One added atom of sulfur in TiSi₂ in Fddd (on the Si sublattice, displacing the host Si, axes ordered a < b < c) was studied in r2SCAN meta-GGA, where its distance of the S defect from the nearest ideal Si lattice position equals 0.05 Å.